Q: What does DFT (r2SCAN) give for F trapped at a vacancy of Al in CuAl2 [I4/mcm] (F next to 2 Al) (remark: not checked against measurements)?
A: The E$_{b}$ of interstitial F to the vacancy (no ZPE, E$_{b}$ > 0 for attraction) is 0.70 eV and the ZPE-corrected binding energy of interstitial fluorine to the vacancy (positive for attraction) is 0.71 eV.

Q: What does rev-vdW-DF2 give for the CH$_{3}$OH adsorbate on Ru(10$\bar{1}$5) (remark: this method missed its lab check on binding energies)?
A: The harmonic free energy of adsorption at 10 Pa and 200 °C is 0.16 eV, the harmonic free energy of adsorption at 10 Pa and 300 °C is 0.40 eV and the harmonic free energy of adsorption at 10 Pa and 400 °C is 0.63 eV.

Q: What does hybrid DFT (HSE06) give for W_Ga near the a-HfO$_{2}$/a-InGa$_{3}$Zn$_{2}$O$_{8}$ interface (4.0 Å into the amorphous InGa3Zn2O8 from interface 1) (remark: one site in one model; one charge is only metastable; the glass itself may hold the carrier; includes a wider rearrangement of the stack; this method missed its lab check)?
A: The thermodynamic charge-state transition energy (+3/+2) measured from the valence band top of amorphous InGa$_{3}$Zn$_{2}$O$_{8}$ is 2.98 eV.

Task: estimate the r2SCAN+rVV10 result for the reaction Si-C + H2S → Si-SH + H-C of one molecule with one Si-C bond in hydrogenated amorphous silicon carbonitride (SiCN:H) with 39% H (modelled as Si36N22C28H54) (at one 1.85 Å bond picked as typical, with the attacked Si bonded to 1 H, 1 N and 2 C, and the leaving C to 1 H and 3 Si at angles of 106°, 110° and 116° to the bond) (remark: barely checked against measurements; the glass is a bond-switching model; probably about 0.2 eV too low, to judge by coupled cluster on molecules).
Answer: transition state energy E$_{TS}$ (referenced to the free gas and pristine glass) 2.92 eV and barrier height from the molecule's lowest-energy configuration adjacent to the bond 3.14 eV

Task: estimate the PBE0-D3(BJ) result for the gas-phase reaction Si(NMe2)3(OiPr) → Si(NMe2)2(OiPr) + NMe2.
Answer: Si-N internuclear distance to the outgoing ligand in the undissociated reactant 1.718 Å, total Wiberg-Mayer bond index to the leaving ligand 0.81, relaxed force constant of the bond that breaks 419 N/m, Bader charge of the leaving ligand in the reactant -0.79 e and electronic dissociation energy to unrelaxed fragments 419 kJ mol⁻¹

Task: estimate the B3LYP-D4/C-PCM result for transition state 3 for aqueous-phase rupture of the Si–N bond by H$_{3}$PO$_{4}$ in a Si(NHSiH$_{3}$)(NH$_{2}$)$_{2}$-NHSiH$_{3}$ cluster representing silicon nitride (3 further explicit waters, etchant at 1 mol/L, associative path; at this point: Si-N breaks).
Answer: Si–N(leaving group) distance 2.695 Å and absolute value of the imaginary frequency 96 cm^-1

Task: estimate the transition-state theory on rev-vdW-DF2//r2SCAN+rVV10 result for the reaction O-[C3H9Si]* + Hf(OtBu)4 → O-Hf(OtBu)3* + [C3H9Si]OtBu (Hf(OtBu)4 = tetrakis(tert-butoxo)hafnium) at a full inhibitor layer of (dimethylamino)trimethylsilane (bound by SiMe3(NMe2) + H* → SiC3H9* + C2H7N; 2.5 per nm²) on amorphous HfO$_{2}$ surface bearing 6.7 OH groups per nm² (1.19 nm² cell, gas at 10 Pa) (remark: not checked against measurements; crowded by its periodic images; one patch of a glass that a learned potential made; with estimated vibrations).
Answer: log10 of the first-order rate constant for reaction of the adsorbed species, in s⁻¹, at 250 °C -12.1

Q: What does r2SCAN+rVV10 give for the reaction BH3(g) → BH2* + H* (dissociative adsorption) at the two atoms of one dimer (bare Si and bare Si) on clean Si(001)-(2×1) with one top-layer Sb neighbour that is not bonded to the reaction site, at the nearest like site (2.36 nm² cell) (remark: not checked against measurements)?
A: The adsorption energy before reaction (negative if bound) is -2.23 eV and the energy of the product relative to the separated reactants is -2.20 eV.

Q: What does harmonic transition-state theory on RPBE//rev-vdW-DF2 give for the surface reaction Rh(acac)2(ads) → Rh(CH$_{3}$C(O)CHC(CH$_{2}$)O)(acac)(ads) + H(ads) on Rh(211) (acac: acetylacetonate)?
A: The log10(k$_{f}$/s⁻¹) at 200 °C is 5.5, the log10(k$_{f}$/s⁻¹) at 300 °C is 6.4, the log10(k$_{f}$/s⁻¹) at 400 °C is 7.0 and the log₁₀(k_−1/s⁻¹), reverse step, per site with θ = 1 for each reacting adsorbate, T = 300 °C is 4.6.

Q: What does r2SCAN-D4//ωB97X-D3(BJ) give for the gas-phase dissociative ionization e⁻ + Hthd → thd⁺ (rearranged) + H + 2 e⁻ (parent molecule: 2,2,6,6-tetramethyl-3,5-heptanedione (enol), thd: the neutral radical of the 2,2,6,6-tetramethyl-3,5-heptanedionato ligand)?
A: The E$_{th}$ (thermochemical, 0 K) is 10.14 eV.

Task: estimate the rev-vdW-DF2 result for an ordered monolayer of the thiol C8H18S (R-SH → RS* + H*, R = octyl, H* on a surface anion) on bare rutile TiO2(110) (3.49 molecules per nm², 2 per cell) (remark: sensitive to the slab's thickness; protons moved, so the layer isn't quite the equation's product).
Answer: number of gauche dihedrals in the tail chains 0 per cell, mean number of adsorbate–substrate bonds 1 per molecule and mean molecule–substrate sulfur–titanium bond distance 2.59 Å

Task: estimate the r2SCAN+rVV10//rev-vdW-DF2 result for loss of one Cl atom from adsorbed SiClF$_{2}$ to the surface, forming SiF$_{2}$* and Cl*, on Si-terminated WSi$_{2}$(112) in the tetragonal phase (remark: the same calculation in rev-vdW-DF2 missed its lab check; the saddle has no imaginary mode on a rigid slab; the surface itself rearranges).
Answer: forward activation barrier from the adsorbed reactant 0.15 eV

Q: What does ωB97M-V//ωB97X-D3(BJ) give for Co(CH$_{2}$CHCH$_{2}$)(CO)$_{3}$ + CH$_{3}$OH → Co(CH$_{3}$O)(CO)$_{3}$ + CH$_{3}$CHCH$_{2}$ (gas-phase protonolysis) (remark: this method missed its lab check on activation energies)?
A: The activation enthalpy at 298 K relative to the separated reactants on the singlet surface is 97.8 kJ mol⁻¹.

Q: What does PBE0-D3(BJ)//ωB97X-D3(BJ) give for gaseous CH3CO (name: acetyl radical)?
A: The adiabatic ionisation energy is 7.05 eV.

Q: What does B2GP-PLYP-D3(BJ)//ωB97X-D3(BJ) give for the gas-phase dissociative ionization e⁻ + SiMe2Et → SiMe2⁺ + C2H5 + 2 e⁻ (remark: not checked against measurements)?
A: The E$_{th}$ (thermochemical, 0 K) is 10.15 eV.

Q: What does RPBE//rev-vdW-DF2 give for SiF$_{3}$CH$_{3}$* → CH$_{3}$* + SiF$_{3}$* on Si-terminated tetragonal MoSi$_{2}$(112) (remark: not checked against measurements)?
A: The reaction energy relative to isolated adsorbed species, without coadsorbate interactions is -0.79 eV.

Task: estimate the HSE06-D3(BJ)//r2SCAN+rVV10 result for the reaction InCl(g) → InCl* (adsorption of a growth species) on H-capped (2×2) InP(001) (one H on each dimer, 1.39 nm² cell) (remark: its k-points omit Γ, so the gap may be too wide).
Answer: calculated gap of the thin slab with its surface states (before adsorption) 1.90 eV, highest occupied level of the slab (before adsorption, relative to vacuum) -5.30 eV, lowest unoccupied level of the slab (before adsorption, relative to vacuum) -3.40 eV, calculated gap of the thin slab with its surface states (with the molecule adsorbed) 1.98 eV, highest occupied level of the slab (with the molecule adsorbed, relative to vacuum) -5.17 eV and lowest unoccupied level of the slab (with the molecule adsorbed, relative to vacuum) -3.19 eV

Q: What does B3LYP-D4/C-PCM with no outer waters give for aqueous [Co(C2H6O7P2)(H2O)4] (octahedral, quartet, ligand bound by 2 phosphoryl O, protonated at alcohol O and phosphoryl O ×2; ligand, in any protonation state: 1-hydroxyethane-1,1-diphosphonate)?
A: The shortest bond length from Co to the ligand's phosphoryl O is 2.094 Å, the longest bond length from Co to the ligand's phosphoryl O is 2.115 Å, the distance from Co to the nearest coordinated water oxygen is 2.126 Å and the greatest cobalt–oxygen bond length to an aqua ligand is 2.148 Å.

Q: What does r2SCAN+rVV10 give for a restructured surface of fluorine-containing amorphous Al$_{2}$O$_{3}$ following exchange of 1.8 oxygen atoms per nm² for 2 F apiece (1.11 nm² cell) (remark: a rebuilt layer, which a real surface needn't reach; from a provisional projection; one patch of a glass that a learned potential made)?
A: The mean ICOHP per F–Al bond, added F with 1 Al neighbours is -7.15 eV and the ICOBI_avg (F–Al) for added F with 1 F–Al bonds is 0.58.

Task: estimate the transition-state theory on ωB97M-V//r2SCAN+rVV10 result for the etch step (*Si)SiF3 + HF(g) + H2O(g) → *SiH + H2O(g) + SiF4(g) (HF breaking the last Si-Si back bond, with H2O as the proton's relay; once the site has reacted with 2 HF) on Si$_{0.5}$Ge$_{0.5}$(100)-(2×1) with one H per dimer atom (at a site where one Si atom starts bonded to F at 1.58, F at 1.59, F at 1.59, Si at 2.33 Å, 1.22 nm² cell) (remark: r2SCAN+rVV10 missed its lab check on barriers; one random arrangement of the alloy).
Answer: log10 k (k in s⁻¹) at 25 °C, starting from the adsorbed state -13.3, log10 k (k in s⁻¹) at 250 °C, starting from the adsorbed state -3.4 and log10 k (k in s⁻¹) at 600 °C, starting from the adsorbed state 1.8

Q: What does r2SCAN+rVV10 give for decohesion between adjacent (0001) planes in tungsten diselenide (WSe$_{2}$) [P6$_{3}$/mmc] (2H polytype, cut between atomic planes 3.25 Å apart, with Se outermost on both sides)?
A: The constrained (uniaxial-strain) modulus M normal to the plane is 48 GPa.

Task: estimate the RPBE on rescaled r2SCAN geometries result for a freestanding 1.11 nm (111) film of iridium (Ir) [Fm$\bar{3}$m] (5 atomic layers, with 7.8 Cl atoms/nm² adsorbed in an ordered layer on the top face) (remark: this method missed its lab check on elements' work functions).
Answer: work function Φ averaged over both faces 5.56 eV

Task: estimate the DD-r2SCAN result for Hg on Mg's site in MgO [Fm-3m] (in its lowest form at each charge) (remark: the supercell may bias an open shell's anisotropy; not checked against measurements).
Answer: min. slope of formation energy vs. (001) biaxial tensile strain across orientational variants of the defect, q = +1, E$_{F}$ = VBM -205 meV/%, maximum dE_f/dε over defect orientations for biaxial tensile strain in the (001) plane, q = +1, E$_{F}$ at the VBM -80 meV/%, dE_f/dε for uniaxial stress ∥ [110] (ε > 0 in tension, q = +1, E$_{F}$ = E$_{VBM}$, min. over orientations) -96 meV/% and formation energy change per unit tensile strain under [110] uniaxial stress, highest value over orientations, q = +1, E$_{F}$ at the valence band maximum -38 meV/%

Q: What does HISS give for the nitrogen-on-oxygen substitutional defect in InGaZnO$_{4}$ (amorphous) (at an O site originally bonded to Ga at 1.92 Å, Zn at 2.00 Å, Ga at 2.11 Å, In at 2.25 Å) (remark: a learned potential made the glass; not checked against measurements, and a related check on crystals missed; a single hole may be bound too weakly; one site in one model)?
A: The effective U parameter (correlation energy) is -0.10 eV.

Task: estimate the PBE0-D3(BJ)//ωB97X-D3(BJ) result for the gas-phase dissociative ionization e⁻ + SiH3Cl → SiH3⁺ + Cl + 2 e⁻ (remark: not checked against measurements).
Answer: E$_{th}$ (thermochemical, 0 K) 12.76 eV

Task: estimate the r2SCAN+rVV10 result for interstitial Ta in gamma-InSe [R3m].
Answer: closest tantalum–selenium distance, charge state +3 2.66 Å, closest tantalum–selenium distance, charge state +2 2.68 Å, closest tantalum–selenium distance, charge state +1 2.63 Å and closest tantalum–selenium distance, charge state -1 2.54 Å

Task: estimate the HSE06 + transition-state theory with r2SCAN prefactors result for interstitial H in amorphous In-Ga-Zn oxide (In:Ga:Zn = 2:1:3) (mean over samples) (remark: a learned potential made the glass; the activation energy is too high, to judge by measurements).
Answer: log10 D (cm²/s) at 100 °C, E$_{F}$ at the CBM, with trapping in charge state -1 -18.8, log10 D (cm²/s) at 200 °C, E$_{F}$ at the CBM, with trapping in charge state -1 -15.1, log10 D (cm²/s) at 300 °C, E$_{F}$ at the CBM, with trapping in charge state -1 -12.7 and log10 D (cm²/s) at 400 °C, E$_{F}$ at the CBM, with trapping in charge state -1 -11.0

Task: estimate the DFT (r2SCAN) result for a Si antisite on the Hf site adjacent to H at an interstitial site in hafnon (hafnium silicate) (charge -1, C1 symmetry, local vibrational mode: the highest of 4, mainly a stretch of Si-H).
Answer: 1D anharmonic fundamental frequency along this mode 2657 cm^-1, anharmonic first-overtone frequency 5238 cm^-1, anharmonic fundamental frequency with H replaced by D 1928 cm^-1, anharmonic H/D frequency ratio 1.378 and relative anharmonic correction to the harmonic frequency -2.7 %

Task: estimate the ωB97M-V//ωB97X-D3(BJ) result for gas-phase fragmentation of the SnFCl$_{2}$⁻ anion to F⁻ and neutral SnCl$_{2}$ (remark: not checked against measurements).
Answer: dissociation energy at 0 K 3.65 eV

Task: estimate the LAK + Boltzmann transport with a constant mean free path result for La3Pt3Bi4 [I-43d] (r2SCAN structure) (remark: not checked against measurements; without dispersion, so weakly bound layers or chains may lie too far apart).
Answer: Δρ$_{⊥}$/ρ$_{0}$ (orbital, averaged over three axes, Bλ = 100 T·nm) 4.5 %, Δρ$_{⊥}$/ρ$_{0}$ (orbital, averaged over three axes, Bλ = 1000 T·nm) 95 %, orbital Δρ/ρ (B ∥ I, three-axis average, Bℓ = 100 T nm) 2.3 % and orbital Δρ/ρ (B ∥ I, three-axis average, Bℓ = 1000 T nm) 22 %

Task: estimate the r2SCAN ΔSCF result for an O atom (bonded to 2 Al at 1.78 to 1.80 Å and 1 Ti at 2.03 Å; 3.0 Å from the defect's centre; 2.1 Å into the amorphous Al2O3 from the electrode's outer plane) at an N vacancy (in the electrode's outer plane) in a stack of a-Al$_{2}$O$_{3}$ between two TiN(001) contacts (5.2 extra O/nm²) (remark: atoms' shifts narrowly missed their lab check; one small model of the interface; the stack has a lower, rebuilt form; includes a wider rearrangement of the stack; atoms move off their sites; the oxide's binding energies are probably too high).
Answer: binding energy of the oxygen 1s core level from the Fermi energy, calibrated using one experimental line 531.15 eV

Task: estimate the CCSD(T)//ωB97X-D3(BJ) result for the gas-phase dissociation FeI → Fe + I (remark: not checked against measurements; includes a large, rough spin-orbit shift; a ground state's spin is unsure).
Answer: 0 K bond dissociation energy 2.09 eV